WC-type MoN (P-6m2), +2.25% shear strain between [1-100] and [11-20]; DFT (PBEsol); calculated bandgap energy: 0.00 eV; vs experiment: unstrained MoN (phase not stated): band gap 0 eV (a metal, no gap)
intermetallic Zr4AuIn3 (P4/mmm); HSE06 hybrid DFT; E_f: -0.44 eV atom⁻¹